{"compound": "a 4-atom Mn cluster on θ-TaN(0001), with a full layer of NH in the places of the next N", "system": "lowest flat-lying form", "method": "PBEsol", "remark": "an idealized termination", "shortest Mn-Mn distance within the cluster [Å]": 2.28, "shortest distance to a surface N atom [Å]": 1.86, "net Bader charge on the cluster [e]": 2.40, "net Hirshfeld spin moment on the cluster [μB]": 3.5, "adhesion energy against the free cluster frozen in this shape (positive if bound) [eV]": 7.38}
{"compound": "3-atom Mn nanocluster on Ru(0001) with O occupying 25% of the hcp hollows in a (2×2) superstructure", "system": "energetically preferred flat adsorption geometry", "method": "r²SCAN+rVV10", "remark": "the slab's magnetism may be an artefact", "shortest Mn-Mn distance within the cluster [Å]": 2.63, "shortest distance to a surface O atom [Å]": 1.95, "net Bader charge on the cluster [e]": 1.92, "net Hirshfeld spin moment on the cluster [μB]": 4.0, "adhesion energy against the free cluster frozen in this shape (positive if bound) [eV]": 8.47}